Computed values

| Compound | Space group | Case | Functional | Remark | ΔE vs. the undeformed cell [meV atom⁻¹] |
|---|---|---|---|---|---|
| ordered Ga0.875Al0.125As | Cm, monoclinic | +2% biaxial strain in the (100) plane, other dimensions held | GGA-PBE | doubtful | 8.816 |